Within LAK on r2SCAN geometries, an O atom (bonded to 1 In, 1 Ga and 2 Zn; 3.42 Å from the defect) at an O vacancy (charge +2; the missing O was bonded to 1 Ga and 3 Zn; nearest metals Ga at 2.3 Å, Zn at 2.6 Å, Zn at 3.1 Å, Zn at 3.5 Å and Ga at 3.6 Å) in amorphous InGaZnO4 of low density (5.53 g/cm³) (remark: such values missed their lab check; a learned potential made the glass; the sign means little, as η is near 1) is found to have a quadrupole coupling C_Q of ¹⁷O of -2.15 MHz.